First-principles data

Calculations on IrPtAg2Al4 in P4mm, tetragonal with MACE-MPA-0 (machine-learned potential) yield an average volume per atom of 15.3 Å³ per atom.
With GGA-PBEsol, we obtain for NbVS5 in P4/nmm an average volume per atom of 23.4 Å³ per atom.
Calculations on NiCo3Ge3Si in R3, rhombohedral with r²SCAN yield an average volume per atom of 11.8 Å³ per atom.
Calculations on CsNaInBi in R3m, rhombohedral with LDA yield an average volume per atom of 38.1 Å³ per atom.
Calculations on Mg2SnSiN4 in I-4 with PBEsol+D3 yield an average volume per atom of 12.3 Å³ per atom.
With PET-OMat-S (machine-learned potential), we obtain for CrAu3 in Pm-3m, cubic an average volume per atom of 17.4 Å³ per atom.
Calculations on Hf2CN4 in P-3m1, trigonal (+1% (0001) biaxial strain) with PET-OMat-S+D3(BJ) (machine-learned potential) yield an average volume per atom of 12.4 Å³ per atom.
With optB88-vdW, we obtain for TaTiMoPd in P4mm an average volume per atom of 16.3 Å³ per atom.
Calculations on Fe2NiB in I-4 with PET-OMat-S (machine-learned potential) yield an average volume per atom of 9.6 Å³ per atom.
With SCAN+rVV10, we obtain for FeRhAl2 in P4/mmm (remark: doubtful) an average volume per atom of 12.5 Å³ per atom.
With SevenNet-0 (machine-learned potential), we obtain for NaIrF6 in R-3m, rhombohedral an average volume per atom of 14.4 Å³ per atom.
With SevenNet-0 (machine-learned potential), we obtain for Rb3SiTe3 in C2/m, monoclinic an average volume per atom of 43.1 Å³ per atom.
Calculations on chalcopyrite MgSiAs2 in I-42d with r²SCAN yield an average volume per atom of 23.4 Å³ per atom.
Calculations on Hg2BeSeTe2 in P3m1, trigonal with r²SCAN yield an average volume per atom of 29.3 Å³ per atom.
Calculations on AlNbCN in P4/mmm, tetragonal with PET-OMat-S (machine-learned potential) yield an average volume per atom of 10.4 Å³ per atom.
Calculations on AgIn2F7 in R-3m, rhombohedral (uniaxial [0001] strain of -0.75%) with r²SCAN yield an average volume per atom of 13.3 Å³ per atom.